Calculated properties

A Cl atom (bonded to 3 Zn of the surface) of reacted TiCl4 (split into Cl3Ti (on F, O and Zn) and Cl (on Zn)) on fluorinated wurtzite ZnO(10-10), with 11.9 F per nm² (coverage 0.75 per nm²) was studied in r2SCAN on r2SCAN+rVV10 geometries (remark: the surface is metastable, as it has a lower form; other products may be lower), where its ground-state partial charge on Cl from Bader analysis equals -0.59 e, its QTAIM charge of Cl in the presence of the core hole, including the hole's charge equals 0.04 e and its Bader electrons gained by the adsorbate upon core-hole creation (overestimates the charge transfer) equals 0.29. A Cl atom (bonded to B) of intact adsorbed BCl3 on clean monoclinic ZrO₂(1̄11) surface (coverage 0.75 per nm²) was studied in r2SCAN on r2SCAN+rVV10 geometries, where its ground-state partial charge on Cl from Bader analysis equals -0.72 e, its QTAIM charge of Cl in the presence of the core hole, including the hole's charge equals 0.04 e and its Bader electrons gained by the adsorbate upon core-hole creation (overestimates the charge transfer) equals 0.16. Within r2SCAN on r2SCAN+rVV10 geometries, a Cl atom (in Cl5W; bonded to W, and to Al of the surface; Cl-W 2.87 Å, Cl-surface Al 2.23 Å) of reacted WCl6 (split into Cl5OW (with O from the slab, on Al) and Cl (on Al)) on clean α-Al₂O₃(0001) (coverage 0.73 per nm²) (remark: other products may be lower) is found to have a ground-state partial charge on Cl from Bader analysis of -0.78 e, a QTAIM charge of Cl in the presence of the core hole, including the hole's charge of -0.01 e and a Bader electrons gained by the adsorbate upon core-hole creation (overestimates the charge transfer) of 0.20. Within r2SCAN on r2SCAN+rVV10 geometries, a Cl atom (in Cl2Hf; bonded to Hf, and to Hf of the surface; accepting an H bond from O) of the adsorbed product of the step O-H* + O-HfCl3* → (O)2HfCl2* + HCl (earlier: HfCl4 binds at O-H and loses Cl as HCl) on hydroxylated (001) surface of monoclinic HfO₂ with 7.6 bridging OH groups per nm² (coverage 0.95 per nm²) (remark: the product may have lower forms) is found to have a ground-state partial charge on Cl from Bader analysis of -0.70 e, a QTAIM charge of Cl in the presence of the core hole, including the hole's charge of 0.04 e and a Bader electrons gained by the adsorbate upon core-hole creation (overestimates the charge transfer) of 0.24. Within r2SCAN on r2SCAN+rVV10 geometries, a Cl atom (in Cl3Ti; bonded to Ti; one of 3 alike) of the adsorbed product of the step TiCl4 → TiCl3* + Cl* on clean (110) surface of InP (coverage 0.68 per nm²) (remark: the product may have lower forms) is found to have a ground-state partial charge on Cl from Bader analysis of -0.58 e, a QTAIM charge of Cl in the presence of the core hole, including the hole's charge of 0.04 e, a Bader electrons gained by the adsorbate upon core-hole creation (overestimates the charge transfer) of 0.35 and a highest minus lowest initial-state Cl 2p3/2 core-level shift (CLS) among like atoms of 0.33 eV. A Cl atom (bonded to Si, and to Ti of the surface; one of 2 alike) of intact adsorbed SiCl4 on hydroxylated anatase TiO₂(001) surface (4.7 terminal OH/nm²) (coverage 0.78 per nm²) was studied in r2SCAN on r2SCAN+rVV10 geometries (remark: the real surface's full reconstruction is left out), where its ground-state partial charge on Cl from Bader analysis equals -0.69 e, its QTAIM charge of Cl in the presence of the core hole, including the hole's charge equals 0.01 e and its Bader electrons gained by the adsorbate upon core-hole creation (overestimates the charge transfer) equals 0.21.